DFT results

We ran r2SCAN+rVV10 on BaCuAgSb₂ (space group P4/nmm) and found that its modulus of rigidity is 28.5 GPa, its E is 74.4 GPa, its Poisson's ratio σ is 0.31, its crystallographic density Dx is 7.40 g/cm^3, its hydrostatic bulk modulus is 63.9 GPa and its universal anisotropy index (5G_V/GR + KV/KR − 6) is 0.34.

We ran hybrid DFT (HSE06) on SrInBr₂Cl (space group P2₁/m) and found that its theoretical E_gap is 3.5 eV.

We ran DFT (r2SCAN) on CoRhPt₂ (space group P4mm) and found that its absorptive part ε2 of the interband dielectric function averaged from 800 to 2500 nm is 63.

When Mg5Au2 (space group C2/c) is calculated with DFT (r2SCAN), the NN Mg–Au separation is 2.70 angstrom.